## Li8Ta2O9 (P-1)
r²SCAN results
K/G: 1.48
v_l: 6.31 km/s
transverse sound velocity: 3.76 km/s
average sound speed v_avg: 4.17 km/s
Debye characteristic temperature: 586 K
theoretical minimum κ_L: 1.7 W/mK